Simulation summary

* fluorinated MgO(111), with 13.1 bridging F per nm², recoil ejection of F from the surface, one trajectory with 9.176 eV imparted along the outward normal to the topmost atom, F, held to the surface by 3 F-Mg bonds, 0.91 nm² surface cell at 0 K: r2SCAN molecular dynamics (remark: the fragment may still share charge with the slab where its flight was stopped) maximum attractive force on the departing F atom 3.62 eV/Å, outward normal displacement of F at peak force 0.89 Å, polar angle of the outgoing velocity as the F comes free 0 deg, in-plane kinetic energy of F on leaving the surface 0.00 eV, kinetic energy Ek of the slab as the fluorine atom comes free of the surface 0.33 eV, largest displacement of any substrate atom when the fluorine atom breaks free of the surface 0.20 Å
* Si0.5Ge0.5(100)-(2×1), with one H on each dimer atom, then modified (H replaced by F: 0.8 per nm²), recoil ejection of F from the surface, kick along the outward normal to the F atom, which has 1 F-Si bond to the surface and lies 0.06 Å below the highest atom, 1.22 nm² cell at 0 K, one trajectory after a recoil of 6.773 eV: r2SCAN molecular dynamics maximum attractive force on the departing F atom 3.82 eV/Å, outward normal displacement of F at peak force 0.53 Å, polar angle of the outgoing velocity as the F comes free 16 deg, in-plane kinetic energy of F on leaving the surface 0.07 eV, kinetic energy Ek of the slab as the fluorine atom comes free of the surface 0.26 eV, largest displacement of any substrate atom when the fluorine atom breaks free of the surface 0.47 Å